Simulation summary

Within PBEsol, Al₃Ca₂ in Immm is found to have an isotropic aggregate VP of 6.286 km/s, a transverse wave speed cT in a polycrystalline solid of 3.657 km/s and a Debye temperature (elastic) of 418.8 K.